First-principles data

formula, symmetry, theory, density [g/cm3], formation energy ΔE_cp relative to the most competing phases [meV/atom], experimental value
WO₃, P6/m, r2SCAN+U, 6.73, 11, "WO3 (P21/c): density 7.16 g/cm³ (crystalline, approximate)"